DFT results

Task: estimate the r2SCAN+rVV10 result for RbDyS2 (0001) covered by NaYS2 (0001).
Answer: separation work 1.12 J/m², smallest cross-interface atomic separation 3.06 angstrom and interfacial dipole shift 1.70 eV

Q: What does r2SCAN+rVV10 with HSE06 band edges give for an Ag (111)/ZnO (11-20) stack (remark: this method failed a lab check: a barrier's change between two metals on one substrate)?
A: The n-type Schottky barrier is 0.434 eV and the p-type Schottky barrier is 2.09 eV.
Experiment gives Ag on ZnO a Schottky barrier for electrons of 0.92 eV ((11-20) face, 298 K, n-type, MOCVD epitaxial film, C-V).

Q: What does r2SCAN+rVV10 give for Ti2GaN (10-11) covered by Na (100), lattice match 4?
A: The separation work is 0.988 J/m², the smallest cross-interface atomic separation is 2.37 angstrom and the Φ(Na) − Φ(Ti2GaN) is -1.73 eV.

Task: estimate the r2SCAN+rVV10 result for LuNbO4 (010) covered by Cu (100) (remark: this method failed a lab check: work of separation).
Answer: separation work 0.833 J/m²

Task: estimate the r2SCAN meta-GGA result for hexagonal B1 Pt2 in P6_3/mmc.
Answer: heat of formation -0.19 eV/atom

Task: estimate the r2SCAN meta-GGA result for monoclinic Ba2 Hg1 In3 in Cm.
Answer: incompressibility 35 GPa

Q: What does r2SCAN with HSE06 band edges give for NiGe on top of ZnTe (110) (remark: this method failed a lab check: a barrier's change between two contacts on one III–V crystal; this method failed a lab check: a barrier's change between two nitrides or other such compounds on Si or Ge)?
A: The n-type Schottky barrier is 0.990 eV and the p-type Schottky barrier is 0.969 eV.

Q: What does r2SCAN+rVV10 with HSE06 band edges give for P-6m2 NbN(10-10) on Amm2 KNbO3(100) (remark: this method failed a lab check: a barrier's change between two metals on one substrate)?
A: The n-type Schottky barrier is -0.0419 eV and the p-type Schottky barrier is 3.33 eV.

Q: What does r2SCAN+rVV10 with HSE06 band edges give for P-421c Pd4S(110) on F-43m CdTe(110) (remark: this method failed a lab check: a barrier's change between two metals on one substrate)?
A: The n-type Schottky barrier is 0.479 eV and the p-type Schottky barrier is 0.812 eV.

Q: What does r2SCAN+rVV10 give for Ba2PbO4 (001) covered by hexagonal MoTe2 (0001)?
A: The separation work is 0.408 J/m², the smallest cross-interface atomic separation is 3.52 angstrom and the interfacial dipole shift is 0.754 eV.

Q: What does r2SCAN+rVV10 give for FeP2 (010) covered by YScO3 (110)?
A: The separation work is 1.32 J/m², the smallest cross-interface atomic separation is 1.62 angstrom and the interfacial dipole shift is -3.29 eV.

Task: estimate the r2SCAN meta-GGA result for Lu3Pd2In3 in P-62m.
Answer: ρ 10.18 g/cm³, decomposition energy (negative if stable) 13 meV/atom, cohesive energy 4.33 eV/atom and electronic DOS g(EF) 0.50 per eV per atom

Task: estimate the r2SCAN+rVV10 with HSE06 band edges result for Pn-3m Cu2O(111) on P63/mmc WSe2(0001).
Answer: valence band offset of Cu2O with respect to WSe2 -0.111 eV and conduction band offset of Cu2O with respect to WSe2 0.425 eV

Task: estimate the r2SCAN+rVV10 with HSE06 band edges result for P213 RhSi(111) on R-3m NiBr2(0001) (remark: this method failed a lab check: a barrier's change between two metals on one substrate).
Answer: n-type Schottky barrier 1.08 eV and p-type Schottky barrier 2.20 eV

Task: estimate the r2SCAN meta-GGA result for triclinic Li1 Se2 Sn1 in P-1.
Answer: shear elastic modulus 8 GPa and Young's modulus 20 GPa

Task: estimate the r2SCAN+rVV10 result for Rb2TeCl6 (111) covered by Cd2GeAs4 (100), lattice match 2.
Answer: separation work 0.284 J/m², smallest cross-interface atomic separation 2.80 angstrom and interfacial dipole shift 0.693 eV

Q: What does r2SCAN+rVV10 with HSE06 band edges give for La2Pd2O5 (110) with a LaGaO3 (110) overlayer?
A: The valence band offset of LaGaO3 with respect to La2Pd2O5 is -1.70 eV and the conduction band offset of LaGaO3 with respect to La2Pd2O5 is 0.944 eV.

Task: estimate the r2SCAN+rVV10 result for Pa (101) covered by WB (001).
Answer: separation work 4.27 J/m², smallest cross-interface atomic separation 2.46 angstrom and Φ(WB) − Φ(Pa) 1.04 eV

Q: What does r2SCAN+rVV10 with HSE06 band edges give for HfTe2/single-layer MoS2 (remark: this method failed a lab check: a barrier's change between two contacts, against spectra)?
A: The n-type Schottky barrier is 0.696 eV and the p-type Schottky barrier is 1.38 eV.

Q: What does r2SCAN+rVV10 give for Ag (001) bonded to MgCO3 (10−14) (calcite structure)?
A: The metal–substrate distance is 2.48 angstrom.

Task: estimate the r2SCAN+rVV10 with HSE06 band edges result for CaPtF6 (01-12) with a ZnO (11-20) overlayer.
Answer: valence band offset of ZnO with respect to CaPtF6 1.71 eV and conduction band offset of ZnO with respect to CaPtF6 -0.413 eV

Task: estimate the r2SCAN+rVV10 result for NiSi (001) covered by Pt3Ge2 (100).
Answer: separation work 3.20 J/m², smallest cross-interface atomic separation 2.36 angstrom and Φ(Pt3Ge2) − Φ(NiSi) 0.490 eV

Task: estimate the r2SCAN meta-GGA result for orthorhombic Ge1 Pd1 Zr1 in Pnma.
Answer: shear elastic modulus 83 GPa and Young's modulus 212 GPa

Q: What does r2SCAN meta-GGA give for a (010)-oriented surface of pyroxene-type BiGaO3?
A: The E_surf is 0.59 J/m².